First-principles data

crystal, symmetry, system, functional, remark, result
CsH₅P₂O₈, "P-1, triclinic", +1.5% biaxial strain parallel to (100), r²SCAN, -, lattice constant a 6.788 Å; lattice constant b 7.903 Å; lattice constant c 8.265 Å; density 2.759 g/cm³; mean distance to the nearest neighbour 1.326 Å; shortest distance from H to its first shell of neighbours 0.971 Å
WMoPAs3, Cm, -, PET-OMat-S (machine-learned potential), -, shear modulus (Hill average) 81.33 GPa; Young's modulus (Hill average) 204.3 GPa; Poisson's ratio (Hill average) 0.256; longitudinal speed of sound in a polycrystal 5.267 km/s; transverse speed of sound in a polycrystal 3.016 km/s; elastic Debye temperature 391.2 K
γ′-Co₄N, -, uniaxially strained by +1% along [001], SevenNet-l3i5 (machine-learned potential), -, volume 10 Å³ per atom
Pb₂Mg₂SSe₃, "P4mm, tetragonal", P = 3 GPa, r²SCAN, doubtful, electron effective mass 0.30 electron masses